Simulation summary

crystal  space group  method  mean bond length between the Co site and its 6 nearest neighbours [Å]
monoclinic Sr2CaCo3Si6  C2/m  DFT-PBEsol  2.312
monoclinic Ba3CoO6  C2/m  DFT-r2SCAN  1.841
monoclinic MnCoP4  P2/m  DFT-r2SCAN  2.265